When AgInAs2 (P2/m) is calculated with DFT (LDA) (remark: doubtful), the average Fermi velocity is 6.880 10⁵ m/s.